Computed values

r2SCAN gives orthorhombic silver(II) fluoride [No. 64] a minimum Ag–F interatomic distance of 2.09 Å. r2SCAN gives orthorhombic Y2AuZn3 intermetallic [No. 69] a nearest-neighbour Zn–Zn distance of 2.53 Å, a minimum Au–Zn interatomic distance of 2.63 Å, a minimum Y–Zn interatomic distance of 3.10 Å and a minimum Y–Au interatomic distance of 3.11 Å.